Calculated properties

Task: estimate the PBEsol at r2SCAN's lattice result for a complex of the hydrogen interstitial and the hydrogen interstitial in cubic CdTe (q = 0, D2d).
Answer: bond length r(H–H) in the defect center (64-site supercell, one k point) 0.772 Å